Compound, Method, Remark, Hopping rate per path in the easiest direction at 25 °C [s⁻¹], Hopping rate per path in the easiest direction at 100 °C [s⁻¹], Hopping rate per path in the easiest direction at 250 °C [s⁻¹], Hopping rate per path in the easiest direction at 400 °C [s⁻¹]
lone Cu adatom on an Si-doped Cu(111) surface (1/4 of top-layer sites substituted), transition-state theory on RPBE with r²SCAN+rVV10's prefactor, not checked against measurements; the added element's arrangement is assumed, 1.9e+08, 1.3e+09, 1.1e+10, 3.7e+10